Computed values

Crystal & Case & Functional & Remark & Result \\
\hline
β-Si$_{3}$N$_{4}$(0001) surface with 6.0 NH$_{2}$ and 6.0 NH groups per nm² & Al atom (bonded to 2 C and Cl, and to N of the surface) of intact adsorbed AlMe2Cl, adsorbate coverage of 0.67 per nm² & r2SCAN+rVV10 & - & min. Al-C bond distance 1.96 Å; longest Al–C bond length 1.97 Å; d_Al-Cl 2.19 Å; length of the Al-N bond to the substrate 1.99 Å; height above the topmost non-hydrogen atom of the adsorbate-free surface 2.0 Å \\
amorphous HfO$_{2}$ with a surface OH density of 6.7 nm⁻² & Al atom (bonded to 2 C and Cl, and to O of the surface) of intact adsorbed AlMe2Cl, adsorbate coverage of 0.84 per nm² & r2SCAN+rVV10 & one small patch, and a learned potential made the glass & min. Al-C bond distance 1.95 Å; longest Al–C bond length 1.96 Å; d_Al-Cl 2.26 Å; length of the Al-O bond to the substrate 1.83 Å; height above the topmost non-hydrogen atom of the adsorbate-free surface 0.4 Å \\
bare non-crystalline InGaZnO$_{4}$ & Al atom (bonded to 3 C, and to O of the surface) of intact adsorbed AlMe3, adsorbate coverage of 0.86 per nm² & r2SCAN+rVV10 & one small patch, and a learned potential made the glass; at best metastable, as a reacted form is lower & min. Al-C bond distance 1.95 Å; longest Al–C bond length 2.11 Å; length of the Al-O bond to the substrate 1.80 Å; height above the topmost non-hydrogen atom of the adsorbate-free surface 1.1 Å \\
pristine Co(0001) & Al atom (in C4H10Al; bonded to 2 C, and to 3 Co of the surface) of reacted AlEt3 (split into C4H10Al (on Co) and C2H5 (on Co)), adsorbate coverage of 1.19 per nm² & r2SCAN+rVV10 & other products may be lower & min. Al-C bond distance 1.98 Å; longest Al–C bond length 2.03 Å; shortest Al–Co_surf bond distance 2.49 Å; longest Al–Co bond length to the surface 2.50 Å; height above the topmost non-hydrogen atom of the adsorbate-free surface 2.1 Å \\
dried a-SiO$_{2}$ slab with a free OH coverage of 1.4 nm⁻² and strained Si exposed at the surface & Al atom (in C5H13AlO; bonded to 2 C and O, and to O of the surface) of reacted AlMe2(OiPr) (inserted into a surface Si-O bond), adsorbate coverage of 0.69 per nm² & r2SCAN+rVV10 & one small patch, and a learned potential made the glass; the surface is metastable, as it has a lower form; other products may be lower & min. Al-C bond distance 1.96 Å; longest Al–C bond length 1.97 Å; d_Al-O 1.97 Å; length of the Al-O bond to the substrate 1.74 Å; height above the topmost non-hydrogen atom of the adsorbate-free surface 0.0 Å \\